Q: What does r²SCAN+rVV10 give for CdTlAsCl6 in P312?
A: The nearest neighbours (As–Cl) is 2.51 Å, the nearest neighbours (Cd–Cl) is 2.63 Å and the nearest neighbours (Tl–Cl) is 3.14 Å.

Task: estimate the r2SCAN meta-GGA result for AlZn11Hf in C2/m.
Answer: electrons per atom (filled shells, Hf 5d) 3.9, band centre from the Fermi level (filled shells, Hf 5d) -2.24 eV, electrons per atom (filled shells, Zn 3d) 10, band centre from the Fermi level (filled shells, Zn 3d) -8.14 eV, electrons per atom (filled shells, Al 3p) 3.6 and band centre from the Fermi level (filled shells, Al 3p) -4.61 eV